Computed values

formula & space group & system & method & remark & result \\
\hline
LaRhPt & P-6m2 & - & r²SCAN & - & Rh-site V$_{zz}$ -1.96 ×10²¹ V/m² \\
triclinic Tl$_{2}$CrSnBr$_{6}$ & P$\bar{1}$ & - & r2SCAN+U+rVV10 & - & magnitude of the spin contribution to the chromium magnetic moment in the presence of SOC 3.56 μB \\
low-temperature La$_{2}$WO$_{6}$ & - & antisite tungsten on the lanthanum sublattice (WLa), Wyckoff position 4a at (0.07, 0.08, 0.92), chemical potentials most favourable to the defect & r2SCAN with HSE06 band edges & further charges may be stable & E$_{form}$ (E$_{F}$ at midgap) -1.02 eV \\
monoclinic Sr$_{2}$Au$_{2}$Al & C2/c & - & r²SCAN & - & Au quadrupolar coupling magnitude 344 MHz; highest Au NQR frequency 173 MHz \\
monoclinic Cu$_{2}$CdSnTe$_{3}$S & Cm & antimony-for-tin substitution (SbSn) & HSE & - & (1+/0) donor level above the valence band 0.37 eV; (1+/0) donor level below the conduction band 0.36 eV \\
C12H14BiBr5N2 & P21 & - & r2SCAN shifted to the HSE06 gap + SOC & - & coefficient of direct absorption for 589 nm light 8.1 per μm \\
SrGeSe2 & Pmc21 & - & r2SCAN+rVV10 and r2SCAN & - & conduction-band polaron mass 0.45 m_e; h⁺ polaron eff. mass 0.57 m_e \\
tetragonal Fe$_{3}$NiIr$_{4}$ & I4/mmm & Ir-193 Mossbauer data & r²SCAN & - & Ir Mössbauer ΔE$_{Q}$ 1.79 mm/s; Ir-site V$_{zz}$ 11.3 ×10²¹ V/m²; η$_{Q}$(Ir) 0.40 \\